SrPd2Ga3 (Cmcm)
functional: DFT (r2SCAN)
ħω_p (intraband, unscreened): 4.21 eV
smallest principal Drude plasma energy ħω_p: 3.56 eV
energy of the lowest plasmon mode: 12.88 eV
LSPR quality factor −ε′/ε″ (λ = 633 nm): 0.04
solar absorptance of an opaque sample: 41 %
T_lum (film thickness 10 nm): 26 %